Simulation summary

Formula & Symmetry & Functional & Distance to the next valence band [eV] \\
\hline
LiYPtSn & F-43m & DFT (r2SCAN) & 0.29 \\
rubidium lithium lead oxide (RbLiPbO$_3$) & P2$_1$/m & DFT (r2SCAN) & 0.07 \\
low-temperature monoclinic sodium dodecaborate & - & DFT (r2SCAN) & 0.00 \\
sodium niobium sulfide (NaNbS$_2$) & P6$_3$/mmc & DFT (r2SCAN) & 0.59 \\
Nb2Ru3Si2 & R3m & DFT (r2SCAN) & 0.00 \\
C$_7$H$_6$N$_4$S$_3$ & P2$_1$ & r2SCAN+rVV10 & 0.00 \\
sodium thallium calcium chloride (NaTlCaCl$_6$) & P$\bar{3}$1c & r2SCAN+rVV10 & 0.00 \\
C$_{10}$H$_{10}$B$_2$N$_4$ & P2$_1$/m & r2SCAN+rVV10 & 0.00 \\
potassium samarium bismuth sulfide (K$_4$Sm$_3$BiS$_8$) & R$\bar{3}$m & r2SCAN+rVV10 & 0.32 \\
Li(H2S)(SH) & C2/m & r2SCAN+rVV10 & 0.02 \\
Na$_3$I$_2$Br & Immm & r2SCAN+rVV10 & 0.14 \\
C$_5$H$_8$N$_4$O$_6$ & P$\bar{1}$ & r2SCAN+rVV10 & 0.05 \\